Calculated properties

| compound | space group | method | remark | formation energy from the elements [eV/atom] |
|---|---|---|---|---|
| C6H4F4I2N2 | P-1 | LDA | doubtful: it includes the strain energy of another functional's geometry | -0.53 |
| Zn3InAlS6 | R3 | HSE | - | -0.92 |
| NbMoCo6 | P4/mmm | LDA | doubtful: it includes the strain energy of another functional's geometry | -0.10 |
| Ag2CdSiO4 | I-4 | r²SCAN | - | -1.48 |